Crystal  Space group  System  Theory  Remark  Result
corundum (aluminum oxide)  -  complex of a Zn-on-Al substitution and an O vacancy defect, q = +1  r²SCAN  such values missed their lab check  initial-state O 1s core-level binding-energy shift relative to the perfect crystal (single atom 3.0 Å from the defect center, lower value of the 2 inequivalent sites at that distance) -0.08 eV; initial-state ΔE$_{B}$(O 1s) w.r.t. perfect crystal (one atom at r = 3.0 Å from defect center, higher-valued of 2 site types at this r) 0.59 eV; initial-state chemical shift of the oxygen 1s binding energy for one atom 3.2 Å from the centre of the defect, referenced to the perfect lattice 0.91 eV; initial-state chemical shift of the oxygen 1s binding energy for one atom 3.4 Å from the centre of the defect, referenced to the perfect lattice 0.90 eV; initial-state chemical shift of the oxygen 1s binding energy for one atom 4.5 Å from the centre of the defect, referenced to the perfect lattice 0.67 eV
InGaZnO4  P2/m  Sn on In's site next to a vacancy of In, Ga and Zn ordered in rows, charge -2, on the In site with 6 O at 2.15 to 2.21 Å and the In site with 6 O at 2.17 to 2.23 Å  r²SCAN  such values missed their lab check  initial-state chemical shift of the oxygen 1s binding energy for one atom 3.6 Å from the centre of the defect, referenced to the perfect lattice -0.22 eV; initial-state chemical shift of the oxygen 1s binding energy for one atom 3.8 Å from the centre of the defect, referenced to the perfect lattice -1.69 eV; initial-state chemical shift of the oxygen 1s binding energy for one atom 3.9 Å from the centre of the defect, referenced to the perfect lattice -1.46 eV
low quartz (silicon dioxide)  -  Se-on-O substitution, q = 0  r²SCAN  such values missed their lab check  mean O 1s BE shift vs. defect-free bulk in the initial-state approximation (2 atoms 3.2 Å from the defect centre, higher-valued of 2 groups at this distance) 0.03 eV; initial-state O 1s core-level binding-energy shift relative to the perfect crystal (single atom 3.3 Å from the defect center, lower value of the 2 inequivalent sites at that distance) -0.06 eV; initial-state ΔE$_{B}$(O 1s) w.r.t. perfect crystal (one atom at r = 3.3 Å from defect center, higher-valued of 2 site types at this r) 0.20 eV; initial-state chemical shift of the oxygen 1s binding energy for one atom 3.8 Å from the centre of the defect, referenced to the perfect lattice 0.13 eV; initial-state chemical shift of the oxygen 1s binding energy for one atom 4.9 Å from the centre of the defect, referenced to the perfect lattice -0.13 eV; initial-state chemical shift of the oxygen 1s binding energy for one atom 5.3 Å from the centre of the defect, referenced to the perfect lattice -0.08 eV
zinc(II) oxide  -  S-on-O substitution, q = 0  r²SCAN  such values missed their lab check  initial-state contribution to the O 1s XPS binding-energy shift from the pristine crystal, averaged over 10 atoms 3.3 Å from the defect centre -0.01 eV; initial-state chemical shift of the oxygen 1s binding energy for one atom 5.2 Å from the centre of the defect, referenced to the perfect lattice 0.04 eV
rutile stannic oxide  -  complex of a Sb-on-Sn substitution and a Zn-on-Sn substitution, q = -1  r²SCAN  such values missed their lab check  initial-state contribution to the O 1s XPS binding-energy shift from the pristine crystal, averaged over 2 atoms 1.3 Å from the defect centre -0.62 eV; initial-state ΔE$_{B}$(O 1s) w.r.t. perfect crystal (avg. of 2 atoms at r = 2.6 Å from defect center, lower-valued of 2 site types at this r) -1.00 eV; mean O 1s BE shift vs. defect-free bulk in the initial-state approximation (2 atoms 2.6 Å from the defect centre, higher-valued of 2 groups at this distance) 0.03 eV; initial-state contribution to the O 1s XPS binding-energy shift from the pristine crystal, averaged over 2 atoms 3.4 Å from the defect centre 0.14 eV; initial-state contribution to the O 1s XPS binding-energy shift from the pristine crystal, averaged over 2 atoms 3.5 Å from the defect centre -1.20 eV; initial-state contribution to the O 1s XPS binding-energy shift from the pristine crystal, averaged over 2 atoms 3.9 Å from the defect centre -0.34 eV
monoclinic ordered Hf$_{0.5}$Zr$_{0.5}$O$_{2}$  Pc  complex of a Si-on-Hf substitution and interstitial O, 0 charge state, polar o-phase, Hf and Zr ordered on alternate (001) planes  r²SCAN  such values missed their lab check  initial-state chemical shift of the oxygen 1s binding energy for one atom 2.6 Å from the centre of the defect, referenced to the perfect lattice -0.74 eV; initial-state chemical shift of the oxygen 1s binding energy for one atom 2.7 Å from the centre of the defect, referenced to the perfect lattice 0.27 eV; initial-state chemical shift of the oxygen 1s binding energy for one atom 3.1 Å from the centre of the defect, referenced to the perfect lattice 0.06 eV; initial-state chemical shift of the oxygen 1s binding energy for one atom 3.3 Å from the centre of the defect, referenced to the perfect lattice -0.03 eV; initial-state chemical shift of the oxygen 1s binding energy for one atom 3.4 Å from the centre of the defect, referenced to the perfect lattice 0.03 eV; initial-state O 1s core-level binding-energy shift relative to the perfect crystal (single atom 3.8 Å from the defect center, lower value of the 2 inequivalent sites at that distance) -0.25 eV
rutile TiO2  P42/mnm  vacancy of O next to a vacancy of Ti, charge -2  r²SCAN  such values missed their lab check  initial-state chemical shift of the oxygen 1s binding energy for one atom 2.1 Å from the centre of the defect, referenced to the perfect lattice -0.25 eV; initial-state contribution to the O 1s XPS binding-energy shift from the pristine crystal, averaged over 2 atoms 2.3 Å from the defect centre -0.14 eV; initial-state chemical shift of the oxygen 1s binding energy for one atom 2.5 Å from the centre of the defect, referenced to the perfect lattice -0.33 eV; initial-state contribution to the O 1s XPS binding-energy shift from the pristine crystal, averaged over 2 atoms 2.9 Å from the defect centre 0.05 eV; initial-state contribution to the O 1s XPS binding-energy shift from the pristine crystal, averaged over 2 atoms 3.0 Å from the defect centre -0.01 eV; initial-state chemical shift of the oxygen 1s binding energy for one atom 3.1 Å from the centre of the defect, referenced to the perfect lattice -0.34 eV
monoclinic ZrO2  P21/c  Cl on O's site next to F on O's site, charge +2, on the O site with 3 Zr at 2.05 to 2.16 Å  r²SCAN  such values missed their lab check  initial-state chemical shift of the oxygen 1s binding energy for one atom 3.9 Å from the centre of the defect, referenced to the perfect lattice 0.30 eV; initial-state chemical shift of the oxygen 1s binding energy for one atom 4.0 Å from the centre of the defect, referenced to the perfect lattice 0.63 eV; initial-state chemical shift of the oxygen 1s binding energy for one atom 4.2 Å from the centre of the defect, referenced to the perfect lattice 0.35 eV; initial-state chemical shift of the oxygen 1s binding energy for one atom 5.3 Å from the centre of the defect, referenced to the perfect lattice 0.52 eV
rutile germania  P4$_{2}$/mnm  Ta-on-Ge substitution, q = +1  r²SCAN  such values missed their lab check  initial-state ΔE$_{B}$(O 1s) w.r.t. perfect crystal (avg. of 4 atoms at r = 2.0 Å from defect center, lower-valued of 2 site types at this r) 0.57 eV; mean O 1s BE shift vs. defect-free bulk in the initial-state approximation (2 atoms 2.0 Å from the defect centre, higher-valued of 2 groups at this distance) 0.63 eV; initial-state contribution to the Ge 2p XPS binding-energy shift from the pristine crystal, averaged over 2 atoms 2.9 Å from the defect centre 0.43 eV; initial-state contribution to the O 1s XPS binding-energy shift from the pristine crystal, averaged over 4 atoms 3.3 Å from the defect centre 0.33 eV; initial-state contribution to the O 1s XPS binding-energy shift from the pristine crystal, averaged over 3 atoms 3.4 Å from the defect centre 0.30 eV
c-indium(III) oxide  -  Sn-on-In substitution, defect charge +1, at the In position coordinated by 6 oxygen atoms at 2.18 Å  r²SCAN  such values missed their lab check  initial-state contribution to the O 1s XPS binding-energy shift from the pristine crystal, averaged over 6 atoms 2.1 Å from the defect centre 0.66 eV
monoclinic hafnia  -  Ti-on-Hf substitution, q = 0  r²SCAN  such values missed their lab check  initial-state chemical shift of the oxygen 1s binding energy for one atom 3.7 Å from the centre of the defect, referenced to the perfect lattice -0.06 eV; initial-state chemical shift of the oxygen 1s binding energy for one atom 4.4 Å from the centre of the defect, referenced to the perfect lattice 0.10 eV
wurtzite beryllia  P6$_{3}$mc  B-on-Be substitution, q = +1  r²SCAN  such values missed their lab check  initial-state contribution to the O 1s XPS binding-energy shift from the pristine crystal, averaged over 4 atoms 1.5 Å from the defect centre 1.65 eV
monoclinic gallium(III) oxide  -  complex of an Al-on-Ga substitution and H at an interstitial site, net charge +1, at the Ga lattice position having 6 O atoms 1.94 to 2.08 Å away  r²SCAN  such values missed their lab check  initial-state contribution to the O 1s XPS binding-energy shift from the pristine crystal, averaged over 2 atoms 3.8 Å from the defect centre 0.46 eV; initial-state chemical shift of the oxygen 1s binding energy for one atom 4.6 Å from the centre of the defect, referenced to the perfect lattice 0.54 eV; initial-state chemical shift of the oxygen 1s binding energy for one atom 4.9 Å from the centre of the defect, referenced to the perfect lattice 0.41 eV
C-type scandia  -  complex of a N-on-O substitution and an O vacancy defect, q = -1  r²SCAN  such values missed their lab check  initial-state chemical shift of the oxygen 1s binding energy for one atom 2.7 Å from the centre of the defect, referenced to the perfect lattice -0.31 eV; initial-state chemical shift of the oxygen 1s binding energy for one atom 2.8 Å from the centre of the defect, referenced to the perfect lattice -0.24 eV; initial-state chemical shift of the oxygen 1s binding energy for one atom 2.9 Å from the centre of the defect, referenced to the perfect lattice -0.33 eV; initial-state chemical shift of the oxygen 1s binding energy for one atom 3.0 Å from the centre of the defect, referenced to the perfect lattice -0.31 eV; initial-state chemical shift of the oxygen 1s binding energy for one atom 3.1 Å from the centre of the defect, referenced to the perfect lattice -0.23 eV; initial-state chemical shift of the oxygen 1s binding energy for one atom 3.3 Å from the centre of the defect, referenced to the perfect lattice -0.23 eV